Calculated properties

DFT-HSE06 run on NaLuF4 in P3 finished: calculated least direct gap = 9.80 eV
DFT-r2SCAN run on orthorhombic Al1 Cs4 Ga1 Sb4 in Pnma finished: calculated least direct gap = 1.30 eV